## La2Ni7Al3 (P2/m)
r2SCAN results
E_f: -0.45 eV/atom

## La2Pd4Zn3In (P-4m2)
r2SCAN results
E_f: -0.69 eV/atom

## Ca2Ni3PdAs4 (P-4m2)
r2SCAN results
E_f: -0.74 eV/atom

## Er(OH)3 (P6_3/m)
r2SCAN results
E_f: -2.13 eV/atom
experimental value: formation enthalpy = -326.8 kcal/mol (298 K)

## Ba5Sr2Ca5 (C2/m)
r2SCAN results
E_f: 0.02 eV/atom

## La4RhAg (F-43m)
r2SCAN results
E_f: -0.40 eV/atom

## Ba5Sn2As6 (Pbam)
r²SCAN+rVV10 results
E_f: -1.12 eV/atom

## Ba2AgZrSe5 (Cmc2_1)
r²SCAN+rVV10 results
E_f: -1.58 eV/atom

## LiAgGeF6 (P-31c)
r2SCAN results
E_f: -2.50 eV/atom

## LiV3O8 (P2_1/m)
r2SCAN results
E_f: -2.50 eV/atom

## CrRu5Ga4 (P4/mmm)
r2SCAN results
E_f: -0.27 eV/atom

## Tl4TmBi3S8 (R-3m)
r²SCAN+rVV10 results
E_f: -0.81 eV/atom

## Hf2NbIr (P4/mmm)
r2SCAN results
E_f: -0.51 eV/atom

## Ag2CuFeF7 (C2/c)
r²SCAN+U results
E_f: -1.90 eV/atom

## Mg3Pd2Au2 (C2/m)
r2SCAN results
E_f: -0.57 eV/atom

## IrBrF2 (C2/m)
r²SCAN+rVV10 results
E_f: -1.10 eV/atom

## SrCa2Al2Ge2 (Immm)
r2SCAN results
E_f: -0.61 eV/atom

## Dy5CoSb2 (Pnma)
r²SCAN+rVV10 results
E_f: -0.81 eV/atom

## LaSc2Ga3 (P4/mmm)
r2SCAN results
E_f: -0.63 eV/atom

## LiCmOSe (P4/nmm)
r2SCAN results
E_f: -2.53 eV/atom

## K6I5Br (C2/m)
r²SCAN+rVV10 results
E_f: -1.74 eV/atom

## ScZr2GaC (P4/mmm)
r2SCAN results
E_f: -0.69 eV/atom

## Cr2ZrTe4 (C2/m)
r²SCAN+rVV10 results
E_f: -0.65 eV/atom

## 1H-CaAlSi
r2SCAN results
E_f: -0.45 eV/atom

## CsPrGeI6 (P312)
r²SCAN+rVV10 results
E_f: -1.19 eV/atom

## RhIr2 (Immm)
r2SCAN results
E_f: -0.03 eV/atom

## La2NiIr3Sb4 (P-4m2)
r2SCAN results
E_f: -0.75 eV/atom

## La4SiAs2S (P2/m)
r²SCAN+rVV10 results
E_f: -1.72 eV/atom

## Rb3ThPu2Te6 (C2/m)
r²SCAN+rVV10 results
E_f: -1.47 eV/atom

## Ag5Ga2Sn (Immm)
r2SCAN results
E_f: 0.07 eV/atom

## MnFe3Pt12 (P4/mmm)
r2SCAN results
E_f: -0.35 eV/atom

## PbSiTe3 (C2/m)
r²SCAN+rVV10 results
E_f: -0.19 eV/atom